DFT results

- monoclinic Au3CuZn in C2/c, No. 15: r2SCAN meta-GGA intraband plasma frequency 8.14 eV, root-mean-square Fermi velocity 12.4 ×10⁵ m/s, ρ0 × λ 9.36 ×10⁻¹⁶ Ω m², lowest plasma frequency ωp 7.42 eV, largest principal value of ωp 8.73 eV, resistivity × MFP along the best axis 8.05 ×10⁻¹⁶ Ω m²